Ruddlesden-Popper SnBa₂O₄, rhenium incorporated on the tin sublattice, 1 out of 5
functional: v2-sregTM
remark: doubtful: differences from other cells or methods may come from unequal k-meshes, smearings or other settings
maximum site-projected spin moment: 2.238 Bohr magnetons

VTiMnS₄ (Cm), (010)-oriented surface, film thickness 4.9 Å
functional: DFT-PBEsol
magnetization M: 0.29 μB/atom